Calculated properties

1. wurtzite Al$_{0.67}$Sc$_{0.33}$N containing 8.33 at.% boron relative to total cations, (0001) film, biaxial strain ε = -2%, one Al$_{28}$Sc$_{16}$B$_4$N$_{48}$ quasirandom cell, no domain walls: r2SCAN+rVV10 (remark: this method missed its lab check) d33,f (clamped film, out-of-plane) 6.84 pm/V
2. polar orthorhombic (Pca21) Hf0.5Zr0.5O2 with Si on 6.25% of the cation sites and uncompensated vacancies on 3.12% of the O sites, stress-free, one quasi-random Hf15Zr15Si2O62 cell, single domain, axis 1 the long one and 3 along the polarization as counted from fluorite: r2SCAN+rVV10 (remark: not checked against measurements; the polar phase is strongly distorted; functionals disagree widely) film piezoelectric modulus d33,f under substrate clamping, along c -4.92 pm/V
3. Pca2₁ Hf$_{0.5}$Zr$_{0.5}$O$_2$ with an uncompensated oxygen-vacancy concentration of 3.12% of the O sublattice, one Hf$_{16}$Zr$_{16}$O$_{62}$ quasi-random supercell as a single-domain (111) film, equibiaxial strain of +2%, Voigt axes set with 1 on the long axis and 3 on the polarization vector counted from the fluorite structure: DFT (LDA) (remark: not checked against measurements) d33,f (clamped film, out-of-plane) -1.19 pm/V
4. polar orthorhombic (Pca21) ZrO2 with Y on 6.25% of the cation sites and compensating vacancies on 1.56% of the O sites, (001) film at +3% biaxial strain, one quasi-random Zr30Y2O63 cell, single domain, axis 1 the long one and 3 along the polarization as counted from fluorite: DFT (PBEsol) (remark: not checked against measurements) d33,f (clamped film, out-of-plane) -7.99 pm/V
5. polar orthorhombic (Pca21) HfO$_2$ with Al on 12.5% of the cation sites and compensating vacancies on 3.12% of the O sites, one Hf$_{28}$Al$_4$O$_{62}$ quasi-random supercell as a single-domain (001) film, equibiaxial strain of +2%, Voigt axes set with 1 on the long axis and 3 on the polarization vector counted from the fluorite structure: DFT (LDA) (remark: not checked against measurements; a more distorted form of the stress-free polar phase is lower) d33,f (clamped film, out-of-plane) -7.02 pm/V
6. polar orthorhombic (Pca21) HfO$_2$ with Al on 6.25% of the cation sites and compensating vacancies on 1.56% of the O sites, one Hf$_{30}$Al$_2$O$_{63}$ quasi-random supercell as a single-domain (001) film, equibiaxial strain of +1%, Voigt axes set with 1 on the long axis and 3 on the polarization vector counted from the fluorite structure: r2SCAN+rVV10 (remark: not checked against measurements) d33,f (clamped film, out-of-plane) -3.87 pm/V
7. Mg and Ti co-doped wurtzite AlN (8.33% and 8.33% of cation sites, respectively), (0001) film, biaxial strain ε = -2%, one Al$_{40}$Mg$_4$Ti$_4$N$_{48}$ quasirandom cell, no domain walls: DFT (LDA) (remark: the same calculation in r2SCAN+rVV10 missed its lab check) d33,f (clamped film, out-of-plane) 4.31 pm/V
8. wurtzite GaN containing 16.7 at.% yttrium relative to total cations, (0001) film, biaxial strain ε = -3%, one Ga$_{40}$Y$_8$N$_{48}$ quasirandom cell, no domain walls: DFT (PBEsol) (remark: the same calculation in r2SCAN+rVV10 missed its lab check) d33,f (clamped film, out-of-plane) 1.99 pm/V
9. wurtzite ZnO containing 50 at.% magnesium relative to total cations, (0001) film, biaxial strain ε = -1%, one Zn$_{24}$Mg$_{24}$O$_{48}$ quasirandom cell, no domain walls: r2SCAN+rVV10 (remark: this method missed its lab check) d33,f (clamped film, out-of-plane) 6.58 pm/V
10. polar orthorhombic (Pca21) ZrO$_2$ with Sc on 6.25% of the cation sites and compensating vacancies on 1.56% of the O sites, one Zr$_{30}$Sc$_2$O$_{63}$ quasi-random supercell as a single-domain (111) film, equibiaxial strain of +3%, Voigt axes set with 1 on the long axis and 3 on the polarization vector counted from the fluorite structure: r2SCAN+rVV10 (remark: not checked against measurements; the polar phase is strongly distorted) d33,f (clamped film, out-of-plane) 7.48 pm/V
11. HfO$_2$:(La,Nb) in the polar Pca2₁ phase, on 6.25% and 6.25% of cation sites respectively, one Hf$_{28}$La$_2$Nb$_2$O$_{64}$ quasi-random supercell as a single-domain (001) film, equibiaxial strain of -2%, Voigt axes set with 1 on the long axis and 3 on the polarization vector counted from the fluorite structure: r2SCAN+rVV10 (remark: not checked against measurements) d33,f (clamped film, out-of-plane) -2.50 pm/V
12. polar orthorhombic (Pca21) HfO$_2$ with Sr on 3.12% of the cation sites and compensating vacancies on 1.56% of the O sites, one Hf$_{31}$SrO$_{63}$ quasi-random supercell as a single-domain (111) film, equibiaxial strain of 0%, Voigt axes set with 1 on the long axis and 3 on the polarization vector counted from the fluorite structure: DFT (PBEsol) (remark: not checked against measurements) d33,f (clamped film, out-of-plane) -2.26 pm/V
13. Pca2_1 ZrO$_2$:(Y,Ti) with 6.25% Y and 3.12% Ti on the cation sublattice and 1.56% charge-compensating V_O on the O sublattice, zero stress, single Zr$_{29}$Y$_2$TiO$_{63}$ SQS, single domain, axis 1 ∥ long axis, axis 3 ∥ P (fluorite reference): hybrid DFT (HSE06) (remark: not checked against measurements; functionals disagree widely) film piezoelectric modulus d33,f under substrate clamping, along c -13.49 pm/V
14. polar orthorhombic (Pca21) Hf$_{0.5}$Zr$_{0.5}$O$_2$ with Ga on 6.25% of the cation sites and compensating vacancies on 1.56% of the O sites, one Hf$_{15}$Zr$_{15}$Ga$_2$O$_{63}$ quasi-random supercell as a single-domain (001) film, equibiaxial strain of -2%, Voigt axes set with 1 on the long axis and 3 on the polarization vector counted from the fluorite structure: DFT (LDA) (remark: not checked against measurements) d33,f (clamped film, out-of-plane) -1.27 pm/V
15. polar orthorhombic (Pca21) HfO2 with Ti on 6.25% of the cation sites, (111) film at -1% biaxial strain, one quasi-random Hf30Ti2O64 cell, single domain, axis 1 the long one and 3 along the polarization as counted from fluorite: r2SCAN+rVV10 (remark: not checked against measurements) d33,f (clamped film, out-of-plane) -1.67 pm/V
16. wurtzite GaN containing 8.33 at.% gadolinium relative to total cations, (0001) film, biaxial strain ε = 0%, one Ga$_{44}$Gd$_4$N$_{48}$ quasirandom cell, no domain walls: DFT (LDA) (remark: the same calculation in r2SCAN+rVV10 missed its lab check) d33,f (clamped film, out-of-plane) 3.24 pm/V
17. polar orthorhombic (Pca21) Hf$_{0.5}$Zr$_{0.5}$O$_2$ with Y on 6.25% of the cation sites and compensating vacancies on 1.56% of the O sites, one Hf$_{15}$Zr$_{15}$Y$_2$O$_{63}$ quasi-random supercell as a single-domain (111) film, equibiaxial strain of +1%, Voigt axes set with 1 on the long axis and 3 on the polarization vector counted from the fluorite structure: DFT (PBEsol) (remark: not checked against measurements) d33,f (clamped film, out-of-plane) -0.94 pm/V
18. polar orthorhombic (Pca21) HfO$_2$ with Mg on 6.25% of the cation sites and compensating vacancies on 3.12% of the O sites, one Hf$_{30}$Mg$_2$O$_{62}$ quasi-random supercell as a single-domain (111) film, equibiaxial strain of 0%, Voigt axes set with 1 on the long axis and 3 on the polarization vector counted from the fluorite structure: DFT (PBEsol) (remark: not checked against measurements) d33,f (clamped film, out-of-plane) -0.79 pm/V
19. polar orthorhombic (Pca21) ZrO$_2$ with Si on 6.25% of the cation sites, one Zr$_{30}$Si$_2$O$_{64}$ quasi-random supercell as a single-domain (111) film, equibiaxial strain of +1%, Voigt axes set with 1 on the long axis and 3 on the polarization vector counted from the fluorite structure: r2SCAN+rVV10 (remark: not checked against measurements; the polar phase is strongly distorted) d33,f (clamped film, out-of-plane) 0.41 pm/V
20. polar orthorhombic (Pca21) Hf$_{0.5}$Zr$_{0.5}$O$_2$ with Ga on 12.5% of the cation sites and compensating vacancies on 3.12% of the O sites, one Hf$_{14}$Zr$_{14}$Ga$_4$O$_{62}$ quasi-random supercell as a single-domain (001) film, equibiaxial strain of 0%, Voigt axes set with 1 on the long axis and 3 on the polarization vector counted from the fluorite structure: r2SCAN+rVV10 (remark: not checked against measurements) d33,f (clamped film, out-of-plane) -3.39 pm/V
21. polar o-phase of ZrO$_2$ (Pca2₁), coherently strained (001) film, -2% biaxial, single ferroelectric domain, 1-axis long, 3-axis parallel to the fluorite-referenced polarization: DFT (r2SCAN) (remark: not checked against measurements) d33,f (clamped film, out-of-plane) -1.87 pm/V
22. polar orthorhombic (Pca21) Hf$_{0.5}$Zr$_{0.5}$O$_2$ with Ba on 3.12% of the cation sites and compensating vacancies on 1.56% of the O sites, one Zr$_{16}$Hf$_{15}$BaO$_{63}$ quasi-random supercell as a single-domain (111) film, equibiaxial strain of +1%, Voigt axes set with 1 on the long axis and 3 on the polarization vector counted from the fluorite structure: DFT (PBEsol) (remark: not checked against measurements) d33,f (clamped film, out-of-plane) -2.08 pm/V
23. polar orthorhombic (Pca21) ZrO2 with Ba on 6.25% of the cation sites and compensating vacancies on 3.12% of the O sites, (111) film at +2% biaxial strain, one quasi-random Zr30Ba2O62 cell, single domain, axis 1 the long one and 3 along the polarization as counted from fluorite: DFT (LDA) (remark: not checked against measurements; the polar phase is strongly distorted) d33,f (clamped film, out-of-plane) 0.23 pm/V
24. polar orthorhombic (Pca21) ZrO$_2$ with Ti on 6.25% of the cation sites, one Zr$_{30}$Ti$_2$O$_{64}$ quasi-random supercell as a single-domain (111) film, equibiaxial strain of -3%, Voigt axes set with 1 on the long axis and 3 on the polarization vector counted from the fluorite structure: DFT (LDA) (remark: not checked against measurements) d33,f (clamped film, out-of-plane) -3.50 pm/V